bare Cu(111) slab, surface Cu atom (bonded to 9 Cu, and to Al and Br of the adsorbate; 0.1 Å below the adsorbate-free surface's top heavy atom) beside intact adsorbed AlBr3, surface concentration Γ = 1.14 nm⁻² / r2SCAN+rVV10 / shortest bond length Cu-Cu: 2.45 Å / longest bond length Cu-Cu: 2.58 Å / bond length Cu-Al (to the adsorbate): 2.45 Å / bond length Cu-Br (to the adsorbate): 2.72 Å